optB88-vdW//rev-vdW-DF2 predicts that the reaction Si2H6* + F* → SiH3SiH2* + HF* on Si/Ti-terminated C54-TiSi2(131) (axes a < b < c) (remark: not checked against measurements; an adsorbate has partly split) has a reaction energy (each species adsorbed separately) of 1.06 eV.
rev-vdW-DF2 predicts that the reaction CH3CH2OH* → CH3CH2O* + H* on Rh(111) precovered with 3.0 CH2CHCH2 per nm² (1.01 nm² cell) (remark: not checked against measurements) has a reaction energy (each species adsorbed separately) of -0.18 eV.
rev-vdW-DF2 predicts that the cleavage of one I atom from adsorbed ScI2 to form ScI* and I* on the Sc/Si termination of ScSi(010) (axes chosen so that c < a < b) (remark: this method puts whole depositions too far uphill) has a reaction energy (each species adsorbed separately) of 0.62 eV.
RPBE//rev-vdW-DF2 predicts that the reaction ZrCl4* + Al* → ZrCl3* + AlCl* on Al-terminated D023-ZrAl3(110) (remark: this method puts whole depositions too far uphill) has a reaction energy (each species adsorbed separately) of 0.59 eV.